harmonic transition-state theory on r2SCAN+rVV10//rev-vdW-DF2 gives the reaction CH2NH* → CH2* + NH* on Mo(110) (remark: the same calculation in rev-vdW-DF2 missed its lab check on barriers) a log10 of the forward rate constant in s⁻¹ (200 °C) of 5.8, a log10 of the forward rate constant in s⁻¹ (300 °C) of 7.1, a log10 of the forward rate constant in s⁻¹ (400 °C) of 8.1, a log10 of the backward rate constant in s⁻¹ (300 °C, per site at unit coverages) of -4.4 and a log10 of the reaction probability per collision from the gas (300 °C) of 0.0.

HSE06 gives t-ZrO2:Mn (P42/nmc) with 9.38% Mn on the cation sublattice and 4.69% charge-compensating V_O on the O sublattice (zero pressure, one Zr29Mn3O61 SQS) (remark: not checked against measurements; an electronic state is unsure) a calculated band gap (counting any defect levels) of 3.9 eV.

RPBE gives a S(i) center in Ag (space group Fm-3m) (remark: not checked against measurements) a formation energy relative to that of S's most stable site of 1.05 eV.

RPBE gives a threefold-coordinated C atom (Si_3≡C•) near the interface of SiO2 on polar 4H-SiC faces (0.8 Å into the 4H-SiC from interface 2, the C face, (000-1), of 4H-SiC against SiO2, total charge 0, reaction: C-H + H2O → C-OH + H2) (remark: one path at one site in one model; the reactants have a lower arrangement; not checked against measurements) an energy of the initial state relative to the neutral passivated site alone and H2O in the gas of 0.62 eV.